Computed values

HfZrS3Te (No. 156), +1.5% biaxial strain in the (0001) plane / LAK / mean density of states in a window of roughly ±0.2 eV centred on EF 0.171 states/eV per atom
Rh2MgIn (No. 123) / r2SCAN / mean density of states in a window of roughly ±0.2 eV centred on EF 0.313 states/eV per atom / mean Fermi speed 6.752 10⁵ m/s